Simulation summary

| Compound | Symmetry | Theory | Result |
|---|---|---|---|
| BrNiO | P4/nmm | r2SCAN+U+rVV10 | ⟨q_Bader⟩(Ni) 1.31 e; ⟨q_Bader⟩(O) -1.21 e; ⟨q_Bader⟩(Br) -0.10 e |
| Ba2La3Si7 | P-62m | r2SCAN meta-GGA | unscreened Drude plasma frequency ħω_p 2.09 eV; lowest principal unscreened plasma frequency 1.12 eV; lowest plasmon frequency 12.39 eV; solar absorptance αs (opaque) 51 %; light transmittance τv of a 10 nm layer 26 %; hyperbolic bandwidth 0.00 eV |
| AmBrCl | Pnma | r2SCAN+rVV10 | 300 K effective density of valence-band states NV 1.6e+21 per cm³; separation of the two highest valence bands in the VBM spin channel 0.00 eV |
| AuGa3Mg4 | P4/mmm | r2SCAN meta-GGA | Bader volume averaged over Mg sites 6.3 Å3; Bader volume averaged over Au sites 34.0 Å3; Bader volume averaged over Ga sites 29.0 Å3 |
| Ga2NiY2 | C2/m | r2SCAN meta-GGA | formation energy per atom -0.68 eV/atom |
| TaRu3 | Imm2 | r2SCAN meta-GGA | hyperbolic bandwidth 0.00 eV; mean interband ε″ (800–2500 nm) 56 |
| Zr2CSb | P63/mmc | r2SCAN meta-GGA | D(EF) 0.50 per eV per atom |
| pyrochlore O7V2Y2 | - | HSE06 hybrid DFT | size of the largest magnetic moment inside any vanadium atomic sphere 0.83 μB |
| Cu2Pd3Pt3 | Pmmm | r2SCAN meta-GGA | L* 87; color coordinate a* 1; yellowness (b*) 2; chroma (C*ab) 2 |
| Al5NiRhSr | Imm2 | r2SCAN meta-GGA | L* 77; color coordinate a* 2; yellowness (b*) 5; chroma (C*ab) 5 |
| O3PdSr | Cmcm | r2SCAN shifted to the HSE06 gap | a-axis refractive index at 589 nm 3.02; refractive index along the b axis at 589 nm 2.66; real part of the refractive index for E ∥ c at 589 nm 3.29 |
| SbSc7 | Fm-3m | r2SCAN meta-GGA | 3d-projected local density of states at the Fermi level per eV per scandium atom 0.97; 5s-projected local density of states at the Fermi level per eV per antimony atom 0.003; 5p-projected local density of states at the Fermi level per eV per antimony atom 0.075 |
| AgGa4PdSc2 | Amm2 | r2SCAN meta-GGA | D(EF) 0.28 per eV per atom |
| Ni5Pt6Zn | Cmmm | r2SCAN meta-GGA | Ni 3d orbital occupancy per atom 8.7; normalized first moment of the occupied Ni 3d projected density of states about EF -2.06 eV; Pt 5d orbital occupancy per atom 9.1; normalized first moment of the occupied Pt 5d projected density of states about EF -3.63 eV; Zn 3d orbital occupancy per atom 10; normalized first moment of the occupied Zn 3d projected density of states about EF -7.28 eV |
| C30H28N2O4 | P-1 | r2SCAN+rVV10 shifted to the HSE06 gap | refractive index extrapolated to infinite wavelength 1.78; high-frequency relative permittivity 3.18; real refractive index (589 nm) 1.83; birefringence Δn at long wavelengths 0.263; birefringence at 589 nm 0.302; Abbe number 21 |
| perovskite KO3U | - | r2SCAN+U | Bader volume averaged over K sites 18.4 Å3; Bader volume averaged over U sites 15.3 Å3; Bader volume averaged over O sites 15.4 Å3 |
| RhS2Zr6 | Pnnm | r2SCAN meta-GGA | formation energy per atom -1.04 eV/atom |
| Rb5CuO2(CO3) | Pmm2 | HSE06 hybrid DFT | calculated energy gap 2.19 eV |
| GdO16V4Y3 | C222 | r2SCAN meta-GGA | local magnetic moment on Gd 6.88 μB |
| double perovskite Ca2NiO6W | - | r2SCAN+U | elastic constant C46 0.7 GPa |
| F5LiSe | Cc | r2SCAN meta-GGA | conduction-band density-of-states effective mass 7.4 mₑ; conduction band effective density of states Nc at 300 K 5e+20 per cm³; ΔE to next CB 0.34 eV; effective mass of holes 10 mₑ; valence-band density-of-states effective mass 18 mₑ; 300 K effective density of valence-band states NV 1.9e+21 per cm³ |
| Mg2IrAl | P63/mmc | r2SCAN meta-GGA | average volume per atom 17.4 Å³/atom |
| MoNiPd | Imm2 | r2SCAN meta-GGA | ε″ (interband, 0.5 eV) 49; ε″ (interband, 0.75 eV) 56; ε″ (interband, 1 eV) 52; ε″ (interband, 1.25 eV) 39; ε″ (interband, 1.5 eV) 37; ε″ (interband, 2 eV) 35 |
| C6H8O4 | P-1 | r2SCAN+rVV10 | E above hull 246 meV/atom; atomization energy per atom 4.71 eV/atom; crystallographic density Dx 1.55 g/cm^3 |